Formula; Symmetry; Method; Remark; Result
NbPd4Pt4; I4/mmm; DFT (r2SCAN); -; "stiffness coefficient c11 349 GPa; stiffness coefficient c12 137 GPa; stiffness coefficient c13 195 GPa; stiffness coefficient c33 299 GPa; stiffness coefficient c44 101 GPa; stiffness coefficient c66 43.6 GPa"
Zr2CP; #194; DFT (r2SCAN); -; "stiffness coefficient c11 310 GPa; stiffness coefficient c12 95.2 GPa; stiffness coefficient c13 114 GPa; stiffness coefficient c33 363 GPa; stiffness coefficient c44 149 GPa"
monoclinic Rb2KYF6; -; DFT (r2SCAN); -; "stiffness coefficient c44 13.2 GPa; stiffness coefficient c55 10.9 GPa; stiffness coefficient c66 16.6 GPa; stiffness coefficient c15 0.5 GPa; stiffness coefficient c25 -2.2 GPa; stiffness coefficient c35 3.5 GPa"
PtCu2Zn; #119; DFT (r2SCAN); -; "stiffness coefficient c11 224 GPa; stiffness coefficient c12 153 GPa; stiffness coefficient c13 156 GPa; stiffness coefficient c33 221 GPa; stiffness coefficient c44 76.2 GPa; stiffness coefficient c66 89.8 GPa"
Ta2O5 (tantala); #63; DFT (r2SCAN); -; "stiffness coefficient c44 25.7 GPa; stiffness coefficient c55 13.5 GPa; stiffness coefficient c66 58.9 GPa"
MgCu2Au2; #12; DFT (r2SCAN); -; "stiffness coefficient c44 60.7 GPa; stiffness coefficient c55 37.8 GPa; stiffness coefficient c66 47.5 GPa; stiffness coefficient c15 -25.6 GPa; stiffness coefficient c25 -7.0 GPa; stiffness coefficient c35 18.9 GPa"
SrPtSb2; #11; r2SCAN+rVV10; -; "stiffness coefficient c11 90.4 GPa; stiffness coefficient c12 49.3 GPa; stiffness coefficient c13 55.4 GPa; stiffness coefficient c22 113 GPa; stiffness coefficient c23 59.6 GPa; stiffness coefficient c33 119 GPa"
Ca3SiO4Br2; P-1; DFT (r2SCAN); -; "stiffness coefficient c44 14.5 GPa; stiffness coefficient c55 19.3 GPa; stiffness coefficient c66 9.9 GPa; stiffness coefficient c14 -0.3 GPa; stiffness coefficient c15 -6.3 GPa; stiffness coefficient c16 1.0 GPa"
Nb2VSe4; #12; DFT (r2SCAN); -; "stiffness coefficient c44 59.2 GPa; stiffness coefficient c55 55.4 GPa; stiffness coefficient c66 47.3 GPa; stiffness coefficient c15 -8.0 GPa; stiffness coefficient c25 9.7 GPa; stiffness coefficient c35 10.1 GPa"
C10H4N2S6; #2; r2SCAN+rVV10; -; "stiffness coefficient c45 -1.6 GPa; stiffness coefficient c46 0.0 GPa; stiffness coefficient c56 -2.1 GPa"
BaHfGeO5; #15; DFT (r2SCAN); elastically unstable; "stiffness coefficient c11 180 GPa; stiffness coefficient c12 63.1 GPa; stiffness coefficient c13 65.5 GPa; stiffness coefficient c22 257 GPa; stiffness coefficient c23 83.2 GPa; stiffness coefficient c33 199 GPa"
Y6AgS5; #12; DFT (r2SCAN); -; "stiffness coefficient c11 148 GPa; stiffness coefficient c12 48.6 GPa; stiffness coefficient c13 66.7 GPa; stiffness coefficient c22 149 GPa; stiffness coefficient c23 67.0 GPa; stiffness coefficient c33 131 GPa"
CsPdH2; #63; DFT (r2SCAN); -; "stiffness coefficient c11 32.7 GPa; stiffness coefficient c12 14.5 GPa; stiffness coefficient c13 3.4 GPa; stiffness coefficient c22 25.1 GPa; stiffness coefficient c23 7.2 GPa; stiffness coefficient c33 101 GPa"
C5H5CuIN3O; C2/c; r2SCAN+rVV10; -; stiffness coefficient c46 1.9 GPa
La8NiAu2; C2/m; DFT (r2SCAN); -; stiffness coefficient c46 4.0 GPa
C2H8Br3CuNO; #2; r2SCAN+rVV10; -; "stiffness coefficient c44 8.9 GPa; stiffness coefficient c55 11.9 GPa; stiffness coefficient c66 8.0 GPa; stiffness coefficient c14 -0.3 GPa; stiffness coefficient c15 6.3 GPa; stiffness coefficient c16 -4.0 GPa"
CaNi2Al; #194; DFT (r2SCAN); -; "stiffness coefficient c11 163 GPa; stiffness coefficient c12 69.1 GPa; stiffness coefficient c13 24.8 GPa; stiffness coefficient c33 97.4 GPa; stiffness coefficient c44 19.5 GPa"
Zr3O3N2; #8; DFT (r2SCAN); -; "stiffness coefficient c11 322 GPa; stiffness coefficient c12 148 GPa; stiffness coefficient c13 96.7 GPa; stiffness coefficient c22 296 GPa; stiffness coefficient c23 124 GPa; stiffness coefficient c33 304 GPa"
Ca2YS3; #71; DFT (r2SCAN); -; "stiffness coefficient c44 38.5 GPa; stiffness coefficient c55 75.3 GPa; stiffness coefficient c66 38.5 GPa"
Fe8Co2Ni; #12; DFT (r2SCAN); -; "stiffness coefficient c11 272 GPa; stiffness coefficient c12 158 GPa; stiffness coefficient c13 131 GPa; stiffness coefficient c22 257 GPa; stiffness coefficient c23 158 GPa; stiffness coefficient c33 278 GPa"
Sr2RhCu2; Immm; DFT (r2SCAN); -; "stiffness coefficient c11 114 GPa; stiffness coefficient c12 54.2 GPa; stiffness coefficient c13 30.3 GPa; stiffness coefficient c22 86.2 GPa; stiffness coefficient c23 31.5 GPa; stiffness coefficient c33 77.3 GPa"
YPt9Ga2; #123; DFT (r2SCAN); -; "stiffness coefficient c11 282 GPa; stiffness coefficient c12 183 GPa; stiffness coefficient c13 183 GPa; stiffness coefficient c33 294 GPa; stiffness coefficient c44 88.0 GPa; stiffness coefficient c66 79.7 GPa"
Zr4SnN2S; #187; DFT (r2SCAN); -; "stiffness coefficient c11 241 GPa; stiffness coefficient c12 105 GPa; stiffness coefficient c13 120 GPa; stiffness coefficient c33 274 GPa; stiffness coefficient c44 106 GPa"
Sr5Mo2N7; #2; DFT (r2SCAN); -; "stiffness coefficient c45 4.1 GPa; stiffness coefficient c46 1.4 GPa; stiffness coefficient c56 5.9 GPa"